Cd1 In3 P5 Sn1 (710) [C222_1] by r2SCAN+rVV10 → surface energy 0.9 J/m²
Co1 Mn1 Zn2 (100) [I4/mmm] by r2SCAN meta-GGA → surface energy 1.7 J/m²
Ba3 Bi2 O6 (110) [I4/mmm] by r2SCAN meta-GGA (remark: perhaps lowered by a distortion) → surface energy 0.4 J/m²
In1 Os4 Sc3 (110) [Im-3m] by r2SCAN meta-GGA → surface energy 1.7 J/m²